Calculated properties

## RuCuCo2Al4 (I4/mmm)
HSE06 hybrid DFT results
remark: without LO-TO splitting
highest optical phonon frequency at Γ: 400 1/cm

## HfOI2 (R3m)
PBE0 results
lowest photon energy hν with α ≥ 10 μm⁻¹: 4.001 eV
reflectance at 589 nm: 20.50 %
index of refraction at 589 nm: 2.655
k at 589 nm: 0.000
index of refraction at 193 nm: 2.099
k at 193 nm: 1.257

## Bi2S2Se (Immm)
PET-OMat-S (machine-learned potential) results
mean atomic volume: 30.9 A^3/atom

## ordered Hg0.25Zn0.75S0.75Te0.25 (R3m), +1.6% equibiaxial strain in (0001)
DFT (PBEsol) results
theoretical electronic band gap: 0.00 eV

## MgMn6Se5Te2 (R3m)
DFT (PBEsol) results
net magnetic moment μ: 2.11 μB per atom

## CsNa2AsSe4 (I-42m)
r2SCAN meta-GGA results
harmonic mean of the directional hole effective masses: 1.582 m_e
VRH shear modulus G: 8.20 GPa
isotropic Young's modulus in the Voigt–Reuss–Hill (VRH) scheme: 21.62 GPa
second-order elastic constant C11: 40.15 GPa
second-order elastic constant C12: 18.02 GPa

## C3H3BrN2O3 (P2_1/m), -0.5% equibiaxial strain in (100)
HSE06+D3 results
longest O–X distance (X = first-shell neighbor): 1.440 Å
lattice strain perpendicular to the (100) planes: 0.366 %

## La6InSn2 (P-62m)
r2SCAN meta-GGA results
unit cell dimension a: 8.758 Å
lattice constant c: 4.601 Å
crystallographic density D_x: 6.442 g/cm3
average nearest-neighbour interatomic distance: 3.325 Å

## sodium metaantimonate (NaSbO3) (Cmcm), -1% axial strain in the [010] direction
HSE06@PBE results
theoretical electronic band gap: 2.59 eV
measured: unstrained NaSbO3 (ilmenite, R-3): band gap 3.6 eV

## Hf4N2O5 (I4cm)
HSE06 hybrid DFT results
remark: doubtful: two programs disagree under PBEsol
E_form: -3.03 eV atom⁻¹

## BaPd2S4 (P2_1/m), +1.6% biaxial strain parallel to (001), zero out-of-plane strain
PBE0-1/3 results
theoretical electronic band gap: 3.09 eV

## pyrochlore indium pyrosilicate, P = 5 GPa
DFT (PBEsol) results
CBM effective mass: 0.28 m_e

## C14H14B2N2O12Pt (P-1), P = 3 GPa
r2SCAN+D3(BJ) results
unit cell dimension a: 3.338 Å
unit cell dimension b: 9.897 Å
lattice constant c: 12.10 Å
crystallographic density D_x: 2.668 g/cm3
average nearest-neighbour interatomic distance: 1.148 Å
shortest bond length from C to its first coordination sphere: 1.076 Å

## Mo2InC (P6_3/mmc)
DFT (PBEsol) results
crystallographic density D_x: 9.246 g/cm3
average nearest-neighbour interatomic distance: 2.315 Å
unit cell dimension a: 3.089 Å
lattice constant c: 13.86 Å
average distance from the Mo site to its 3 nearest neighbors: 2.105 Å

## Mn2Au5Si (Pbam)
r2SCAN meta-GGA results
mean atomic volume: 16.7 A^3/atom

## Hf2TaGe2 (P4/mbm)
DFT-LDA results
remark: doubtful: it includes the strain energy of another functional's geometry
E_form: -0.71 eV atom⁻¹

## CdIrSn2 (Cmcm)
r2SCAN meta-GGA results
E_form: -0.17 eV atom⁻¹

## Cu2CdSiTe4 (Ama2)
DFT (PBEsol) results
mean atomic volume: 27.4 A^3/atom

## NiAl5 (P-3m1)
MACE-MPA-0 (machine-learned potential) results
bulk modulus B: 91 GPa

## hexagonal strontium nickelate (P6_3/mmc), P = 6 GPa
evGW@r2SCAN results
theoretical minimum direct band gap: 4.151 eV
median optical transition energy E_med: 6.489 eV

## C3H3IN2O3 (P2_1/m)
DFT-LDA results
remark: doubtful
harmonic mean of the directional hole effective masses: 1.698 m_e

## Ca2Ag8BiSb (P-4m2)
r2SCAN+SOC results
remark: doubtful: it includes the strain energy of another functional's geometry
E_form: -0.23 eV atom⁻¹

## hexagonal-diamond germanium (P6_3/mmc), +3% equibiaxial strain in (11-20)
PET-OMAD-S (machine-learned potential) results
strain energy per atom: 16.45 meV atom⁻¹
avg. in-plane stress (+ = tension): 3.750 GPa

## ordered Cd0.5Mg0.5S0.5Te0.5 (I-4m2)
HSE06 hybrid DFT results
remark: doubtful: the average over energy may be far from the value at the Fermi level itself, and can even change the other way
DOS within ~0.2 eV of E_F: 0.026 states/eV per atom